Computed values

Formula  Symmetry  Functional  VRH shear modulus G [GPa]  Hill-averaged Young's modulus [GPa]  Highest phonon frequency at q = 0 for the cell used in the calculation [cm^-1]  Poisson's ratio νH in the Hill approximation  Speed of sound (longitudinal, polycrystalline) [km s⁻¹]  S-wave velocity of the polycrystalline material [km s⁻¹]
Au4 Cu2 Li3  C2/m  PET-OMAD-S (machine-learned potential)  33.98  91.33  411.6  0.344  3.447  1.682